Q: What does r2SCAN+rVV10 give for C9H20N4 [Cmc21, No. 36]?
A: The average Bader volume of C is 8.3 Å3, the average Bader volume of H is 6.0 Å3 and the average Bader volume of N is 13.6 Å3.

Q: What does r²SCAN give for GdCo2SiC [Cmcm, No. 63]?
A: The average Bader volume of Gd is 14.9 Å3, the average Bader volume of Co is 12.3 Å3, the average Bader volume of Si is 14.2 Å3 and the average Bader volume of C is 11.5 Å3.

Q: What does r2SCAN+rVV10 give for C32H28Cl4CuN6O2 [P-1, No. 2]?
A: The average Bader volume of N is 11.4 Å3, the average Bader volume of H is 6.3 Å3, the average Bader volume of Cu is 11.1 Å3, the average Bader volume of C is 10.5 Å3, the average Bader volume of O is 12.4 Å3 and the average Bader volume of Cl is 31.3 Å3.

Task: estimate the r²SCAN result for NiPt3 [Cmmm].
Answer: average Bader volume of Ni 10.3 Å3 and average Bader volume of Pt 15.8 Å3

Task: estimate the r2SCAN+rVV10 result for Rb2UPuS4 [P2/m, No. 10].
Answer: average Bader volume of Rb 27.7 Å3, average Bader volume of U 21.4 Å3, average Bader volume of Pu 21.2 Å3 and average Bader volume of S 32.3 Å3

Task: estimate the r²SCAN result for hexagonal Cu3P.
Answer: average Bader volume of Cu 11.3 Å3 and average Bader volume of P 15.1 Å3

Q: What does r²SCAN give for Fe2CoSn3 [Cmmm, No. 65]?
A: The average Bader volume of Fe is 13.0 Å3, the average Bader volume of Co is 13.6 Å3 and the average Bader volume of Sn is 23.3 Å3.

Task: estimate the r²SCAN result for ordered CaZr0.5Ti0.5SiO5 [P-1, No. 2].
Answer: average Bader volume of Ca 12.1 Å3, average Bader volume of Zr 9.8 Å3, average Bader volume of Ti 6.8 Å3, average Bader volume of Si 2.8 Å3 and average Bader volume of O 14.7 Å3